Simulation summary

When Ba-doped tetragonal (P42/nmc) Hf0.75Zr0.25O2 with Ba on 6.25% of cation sites and compensating vacancies on 3.12% of O sites (stress-free, one quasi-random Hf23Zr7Ba2O62 cell) is calculated with LDA (remark: the same calculation in r2SCAN+rVV10 missed its lab check; the tetragonal cell is distorted, and is tetragonal only on average), the ΔE relative to the polar Pca2_1 phase is -5.6 meV per formula unit.
When B(Ga)–Be(i) in gallium mononitride (GaN) (charge +2, Cs symmetry, local vibrational mode: the 13th highest of 13, mostly of atoms other than the defect's B and Be, in a phonon gap) is calculated with r²SCAN, the modal KE fraction (N neighbour, 1.56 Å from defect B) is 0.11, the modal KE fraction (N neighbour, 1.55 Å from defect B) is 0.09, the modal KE fraction (N neighbour, 1.46 Å from defect B) is 0.08, the squared amplitude of the normalized mass-weighted eigenvector on a Ga atom close to the defect is 0.07, the fractional contribution of the defect's boron atom to the kinetic energy of the mode is 0.06 and the fractional contribution of the defect's beryllium atom to the kinetic energy of the mode is 0.04.
We ran HSE on a V_O–N pair near the orthorhombic Hf0.5Zr0.5O2(100)/amorphous Al2O3 heterointerface (0.0 Å into the amorphous Al2O3 from interface 1) (remark: one site in one model) and found that its total spin magnetization in charge state +4 is 1 Bohr magnetons, its d_min of the N atom (bond to O, q = +4) is 1.327 Å, its IAO-based partial atomic charge on N at total charge +4 is 0.10 e and its Hirshfeld spin population of the most spin-polarized atom, N, charge state +4 is 0.51 Bohr magnetons.
When the transition state for Si diffusion into Al/Ru-terminated RuAl(110) (1.3 Si atoms/nm², between its most stable site on the surface and that 2.15 to 4.3 Å deep) is calculated with rev-vdW-DF2 (remark: the saddle leads to a state with a displaced host atom), the max. host atom displacement is 0.91 Å and the host deformation energy is 4.79 eV.
When the reaction N-H* + N-SiHCl2* → (N)2SiHCl* + HCl (later ligand exchange; following N-H* + SiHCl3 → N-SiHCl2* + HCl; the grafted Si is bonded to one NH of the surface) on β-Si3N4(0001) with 6.0 surface NH2 and 6.0 surface NH species per square nanometre (1.50 nm² cell) is calculated with rev-vdW-DF2//r2SCAN+rVV10 (remark: r2SCAN+rVV10 missed its lab check on barriers; a higher saddle may lie on the way; the saddle covers only a later part of the step; the saddle covers only part of the step), the reverse activation energy from the adsorbed products is 0.29 eV.
We ran r2SCAN on r2SCAN+rVV10 geometries on an M-phase (P21/c) ZrO2 (111) film with 6 layers of metal ions and vacuum on both sides (bare, doped with 2 Y for Zr and 1 O vacancy per 49 Å² cell, dopants in the outermost cation layer) (remark: the same calculation in r2SCAN+rVV10 missed its lab check) and found that its energy change on moving Y from the middle of the film to this layer (negative if favorable) is -0.849 eV per Y.
We ran ωB97M-V//r2SCAN+rVV10 on the etch step *OH + *OH → *O + H2O(g) (H2O forming from OH and a neighbouring OH; once the site has reacted with 2 HF) on bare m-HfO2(-111) surface (1.31 nm² cell) (remark: not checked against measurements; the initial surface may have a lower form; the reference surface relaxed to a lower form) and found that its ΔE to the adsorbed final state, prior to desorption is 1.26 eV.
When the reaction AlCl2I* → AlCl2* + I* on Al/Cu-terminated θ-CuAl2(101) is calculated with optB88-vdW//rev-vdW-DF2 (remark: the same calculation in rev-vdW-DF2 missed its lab check), the activation energy (Ea) relative to the adsorbed reactant state is 0.12 eV and the apparent activation energy relative to the gas-phase reactant is -1.60 eV.
We ran r²SCAN on a Zn atom (bonded to 4 O; 3.87 Å from the defect) at an O vacancy (charge 0; the missing O was bonded to 2 In and 2 Zn; nearest metals Zn at 1.4 Å, In at 1.8 Å, Zn at 1.9 Å, In at 2.5 Å and In at 3.5 Å) in a-InGaZnO (In:Ga:Zn = 2:1:3) (remark: not checked against measurements; a learned potential made the glass; with the core hole its sign may differ) and found that its initial-state Zn 1s core-level binding energy shift relative to the Zn average in the defect-free film is 0.60 eV and its initial-state contribution to the Zn 1s binding energy shift, referenced to the same atom with no defect present is 0.10 eV.
When Fe4/Co(0001) (lowest form found, unreacted with the surface) is calculated with r2SCAN+rVV10 (remark: this method missed its lab check), the per-atom dissociation energy of the supported cluster into isolated adatoms is 0.24 eV, the dissociation energy for loss of one atom as an isolated adatom is 0.33 eV, the formation energy per metal atom (reference: bulk metal) is 0.56 eV, the average binding energy per atom of the supported cluster, free-atom reference (positive = bound) is 4.33 eV and the dissociation energy into adsorbed 2-atom and 2-atom clusters is 0.68 eV.
When a C atom (in C2H6N; bonded to 3 H and N; one of 2 alike) of reacted Sn(NMe2)4 (split into C6H18FN3Sn (with F from the slab, with no bond to the surface) and C2H6N (on Si)) on Si(100)-(2×1), with one F on each dimer atom (coverage 0.85 per nm²) is calculated with r2SCAN ΔSCF on r2SCAN+rVV10 geometries (remark: its lab check passed, but had no case like this; other products may be lower), the BE(C 1s) relative to E_vac of the surface prior to adsorption (single-line experimental calibration) is 291.14 eV.
We ran ωB97X-D3(BJ) on the encounter complex in the gas-phase protolytic reaction of IrCl3 with H2O2 yielding Ir(OOH)Cl2 and HCl (triplet) and found that its ΔS with respect to the free reactants at 298 K and 1 bar is -161.4 J/(mol K), its Hirshfeld partial charge summed over the first reactant's atoms is -0.20 e and its summed atomic spin populations Σρ_spin of the reactant 1 fragment is 1.96.